Calculated properties

Within hybrid DFT (HSE06), the iron interstitial (Fe_i) in beta-Si3N4 (defect charge +1, spin magnetic moment 3 μB) is found to have a distance between Fe and its 6 nearest N neighbours of 2.44 angstrom and a Fe–N bond-stretching stiffness for each of the 6 N atoms closest to Fe of 0.2 eV/Å².